Calculated properties

monoclinic Tl₂CSe₂S [No. 9] / mBEEF (remark: doubtful: it includes the strain energy of another functional's geometry) / enthalpy of mixing ΔH_mix from the C2/c end members Tl₂CS₃ and Tl₂CSe₃ -4.448 meV/atom